Calculated properties

Calculations on BaAl2HfO6 [P4/mmm, tetragonal] with r²SCAN (remark: doubtful) yield a hole effective mass mh* harmonically averaged over directions of 2.227 m₀.

Calculations on CaCl2-type CaBr2 (biaxially strained by +2.4% in the (100) plane) with GGA-PBEsol yield a hole effective mass mh* harmonically averaged over directions of 0.822 m₀, an elastic strain energy of 3.381 meV per atom and an average in-plane stress (tensile positive) of 0.734 GPa.

With GGA-PBEsol, we obtain for Pb2ScNbO6 [Pmm2, orthorhombic] (remark: doubtful) a hole effective mass mh* harmonically averaged over directions of 0.544 m₀.

With LDA, we obtain for Sr2ZrPbO6 [P4/mmm, tetragonal] (remark: doubtful) a hole effective mass mh* harmonically averaged over directions of 0.838 m₀.

With GGA-PBE, we obtain for Cs3KAg2As2 [Pm, monoclinic] (remark: doubtful) a hole effective mass mh* harmonically averaged over directions of 1.745 m₀.

With GGA-PBEsol, we obtain for HfGe2SiO8 [Pmmm] (+0.5% uniaxial strain along [001]) a hole effective mass mh* harmonically averaged over directions of 1.776 m₀, an elastic strain energy of 0.283 meV per atom and a stress along the uniaxial loading direction (positive for tension) of 2.342 GPa.

Calculations on argutite (GeO2) with GGA-PBE yield a hole effective mass mh* harmonically averaged over directions of 1.334 m₀.

With GLLB-SC, we obtain for SnGe2S3 [Cm, monoclinic] a hole effective mass mh* harmonically averaged over directions of 0.496 m₀.

Calculations on YTaIBr7 [P1, triclinic] with r2SCAN+rVV10 (remark: doubtful) yield a hole effective mass mh* harmonically averaged over directions of 1.329 m₀.

Calculations on WMoS4 [R3m, rhombohedral] (+1% [11-20] uniaxial strain) with vdW-DF-C09 yield a hole effective mass mh* harmonically averaged over directions of 0.616 m₀.

Calculations on NaAlS2 [I41/amd, tetragonal] with PBE+D3 yield a hole effective mass mh* harmonically averaged over directions of 0.459 m₀.

With rev-vdW-DF2, we obtain for ScBN2 [Pna21, orthorhombic] a hole effective mass mh* harmonically averaged over directions of 1.047 m₀.

With mBJ, we obtain for Na2AlInSi4O12 [C2, monoclinic] a hole effective mass mh* harmonically averaged over directions of 3.362 m₀.

Calculations on corundum-type Mg4Ta2O9 with TPSS (remark: doubtful) yield a hole effective mass mh* harmonically averaged over directions of 2.765 m₀.

Calculations on Ba3HfTi2O9 [Cmm2, orthorhombic] with r²SCAN (remark: doubtful) yield a hole effective mass mh* harmonically averaged over directions of 1.278 m₀.

Calculations on rhombohedral AlLaO3 [R-3c, rhombohedral] with GGA-PBEsol (remark: doubtful) yield a hole effective mass mh* harmonically averaged over directions of 1.614 m₀.

Experiment gives unstrained TiO2 (anatase, I41/amd) a hole mass of 0.8 m_e (298 K). With GGA-PBEsol, we obtain for TiO2 [Fm-3m, cubic] (with the lattice vectors of ZrO2) a hole effective mass mh* harmonically averaged over directions of 0.563 m₀.

Calculations on Al2Sn2O7 [C2/m, monoclinic] with GGA-PBEsol (remark: doubtful: it relaxed to a cell whose proportions differ from the given one's by over 8%) yield a hole effective mass mh* harmonically averaged over directions of 1.729 m₀.

With GGA-PBE, we obtain for NiSnNb2O8 [C2/m] (+1% biaxial strain in the (001) plane, other dimensions held) (remark: doubtful) a hole effective mass mh* harmonically averaged over directions of 7.090 m₀.

With LDA, we obtain for a 2D sheet of Sn3Se5S (biaxial in-plane strain ε = +1%) a hole effective mass mh* harmonically averaged over directions of 0.389 m₀.

With r²SCAN, we obtain for CaGaGeH [P3m1] (+1% biaxial strain in the (0001) plane) a hole effective mass mh* harmonically averaged over directions of 0.242 m₀, an elastic strain energy of 1.788 meV per atom and an average in-plane stress (tensile positive) of 1.768 GPa.

With GGA-PBEsol, we obtain for ScAlO3 [R3c, rhombohedral] a hole effective mass mh* harmonically averaged over directions of 1.058 m₀.

With GGA-PBEsol, we obtain for PbCd2F6 [I4/mmm] a hole effective mass mh* harmonically averaged over directions of 3.803 m₀.

Calculations on Ge3Sn3N8 [Pm] (+2% uniaxial strain along [001], other dimensions held) with GGA-PBE (remark: doubtful) yield a hole effective mass mh* harmonically averaged over directions of 2.391 m₀.

With GGA-PBEsol, we obtain for AlIn3O6 [R3] (remark: doubtful) a hole effective mass mh* harmonically averaged over directions of 3.120 m₀.

Calculations on WMo3S3Se5 [P3m1] (+4.5% shear strain between [0001] and [1-100]) with r²SCAN yield a hole effective mass mh* harmonically averaged over directions of 1.036 m₀.

Calculations on GaAl3O6 [R3, rhombohedral] (biaxially strained by +2.4% in the (0001) plane) with GGA-PBE (remark: doubtful) yield a hole effective mass mh* harmonically averaged over directions of 0.986 m₀.

Calculations on Pb2HfSnO6 [P4/mmm, tetragonal] with PW91 yield a hole effective mass mh* harmonically averaged over directions of 1.676 m₀.

Calculations on Zn6SeSTe4 [C222, orthorhombic] with PBE+D3(BJ) yield a hole effective mass mh* harmonically averaged over directions of 0.216 m₀.

Calculations on K2CuSb [Cmcm, orthorhombic] (+2% (001) biaxial strain, out-of-plane dimension fixed) with GGA-PBEsol yield a hole effective mass mh* harmonically averaged over directions of 1.271 m₀.

Calculations on Cd2ZnF6 [Immm, orthorhombic] with GGA-PBEsol (remark: doubtful) yield a hole effective mass mh* harmonically averaged over directions of 3.436 m₀.

Calculations on CaMg2Sb2 [P-3m1, trigonal] with GGA-PBEsol yield a hole effective mass mh* harmonically averaged over directions of 0.206 m₀.